Task: estimate the transition-state theory on optB88-vdW//r²SCAN+rVV10 result for the reaction aniline → NHPh* + H* (by N-H scission, opening one of the surface's Si-O bonds) on α-cristobalite SiO2(101) surface with a single-silanol density of 4.9 nm⁻² (1.63 nm² cell, gas at 10 Pa) (remark: r2SCAN+rVV10 missed its lab check on sticking probabilities; the product can fall back, so it assumes a further step that takes 1 s; with estimated vibrations).
Answer: base-10 logarithm of the per-site net rate in s⁻¹ at 150 °C, assuming no competing reactions -22.2, base-10 logarithm of the per-site net rate in s⁻¹ at 250 °C, assuming no competing reactions -20.8, base-10 logarithm of the per-site net rate in s⁻¹ at 350 °C, assuming no competing reactions -19.8 and base-10 logarithm of the per-site net rate in s⁻¹ at 450 °C, assuming no competing reactions -19.1

Q: What does transition-state theory on optB88-vdW//r²SCAN+rVV10 give for the reaction O-H* + Ru(EtCp)(NC4H4) → O-Ru(EtCp)* + pyrrole (Ru(EtCp)(NC4H4) = (ethylcyclopentadienyl)(pyrrolyl)ruthenium) on β-Si3N4(0001) with surface group densities of 6.0 nm⁻² (OH) and 6.0 nm⁻² (NH) (1.50 nm² cell, gas at 10 Pa) (remark: r2SCAN+rVV10 missed its lab check on sticking probabilities; the slab has a lower form)?
A: The base-10 logarithm of the per-site net rate in s⁻¹ at 150 °C, assuming no competing reactions is -4.0, the base-10 logarithm of the per-site net rate in s⁻¹ at 250 °C, assuming no competing reactions is -2.5, the base-10 logarithm of the per-site net rate in s⁻¹ at 350 °C, assuming no competing reactions is -1.5 and the base-10 logarithm of the per-site net rate in s⁻¹ at 450 °C, assuming no competing reactions is -1.1.